DFT results

| formula | symmetry | case | method | remark | result |
|---|---|---|---|---|---|
| HI2Sc | R3m | shear strain of +4.5% between the [1-100] and [0001] directions | r2SCAN+D3(BJ) | - | hole effective mass (harmonic mean over directions) 0.935 m0; strain-induced change in total energy 1.242 meV per atom; τ 0.397 GPa |
| Mn2PbAl | P4/mmm | on the lattice of Mn2GaAl | DFT-r2SCAN | - | density of electronic states g(E) within roughly 0.2 eV on either side of the Fermi level 0.524 states/eV per atom; ⟨vF⟩ 4.583 10⁵ m/s; spin polarisation near the Fermi level -48.33 %; largest local magnetic moment (spin contribution) 3.099 μ_B |
| MoO6V2 | P-31m | ε_biax = +2.4% in the (0001) plane | DFT-r2SCAN | - | atomic volume 10 A^3/atom |
| HfKLaO6Ti | F-43m | - | MACE-MPA-0 (machine-learned potential) | - | atomic volume 13 A^3/atom |
| Se8Sn4Te2Ti | P3m1 | - | rev-vdW-DF2 | - | atomic volume 27 A^3/atom |
| CuMgSTe | P4/mmm | - | DFT-HSE06 | - | atomic volume 20 A^3/atom |
| LaInSe2 | R3m | - | DFT-HSE06 | - | calculated VBM–CBM gap 1.7 eV |
| double perovskite Ba2GdO6Sb | - | - | DFT (LDA) | - | net magnetization 0.7 μB per atom |
| Ca2TaZrO6 | R3 | - | DFT-HSE06 | - | calculated VBM–CBM gap 0.0 eV |
| Ga2AlP2As | I4/mmm | - | BEEF-vdW | - | lowest Γ-point phonon frequency excluding acoustic modes (imaginary reported as negative) 46.29 cm^-1 |
| GaMgN3Si | Cc | ε_biax = +1% in the (001) plane | SevenNet-l3i5 (machine-learned potential) | - | strain-induced change in total energy 2.548 meV per atom; average of the two in-plane principal stresses (tension taken as positive) 3.602 GPa |
| Al5Sb3Te3 | Pmm2 | - | PBEsol+D3 | doubtful: it includes the strain energy of another functional's geometry | E_f -0.2 eV/atom |